Simulation summary

formula; space group; experimental value; functional; result
zinc-blende InP; F-43m; Poisson's ratio = 0.37 (zincblende, single crystal, 300 K, stress and strain within (111) plane, derived from measured elastic constants, ultrasound velocity), microindentation hardness = 4.3 GPa (300 K), longitudinal speed of sound = 5.13 km/s, transverse speed of sound = 3.103 km/s (zincblende, 300 K, one of two shear modes), Debye temperature = 420 K (zincblende, 273 K, calorimetric); GGA-PBE; "Poisson's ratio νH in the Hill approximation 0.276; Vickers hardness (empirical model) 4.710 GPa; polycrystalline P-wave velocity 4.714 km s⁻¹; polycrystalline shear wave velocity 2.622 km s⁻¹; θD from the mean sound velocity 290.9 K"
Br8CdNa6; Fm-3m, No. 225; -; r2SCAN+D3(BJ); "Poisson's ratio νH in the Hill approximation 0.247; polycrystalline P-wave velocity 3.219 km s⁻¹; polycrystalline shear wave velocity 1.866 km s⁻¹; θD from the mean sound velocity 205.8 K"
NaCl-type strontium telluride; -; -; GGA-PBEsol; "Poisson's ratio νH in the Hill approximation 0.246; polycrystalline P-wave velocity 3.618 km s⁻¹; polycrystalline shear wave velocity 2.099 km s⁻¹; θD from the mean sound velocity 209.7 K"
Ge3La; Pm-3m, No. 221; -; r²SCAN; "Poisson's ratio νH in the Hill approximation 0.261; polycrystalline P-wave velocity 4.334 km s⁻¹; polycrystalline shear wave velocity 2.465 km s⁻¹; θD from the mean sound velocity 291.7 K"